Calculated properties

- Cu3Sr2S2O3 in Imm2, No. 44: GGA-PBEsol (remark: doubtful: the cell and its end members may not have kept one structure) mixing energy relative to Sr2Cu3O5 and Sr2Cu3S5 in the Immm structure 132.2 meV per atom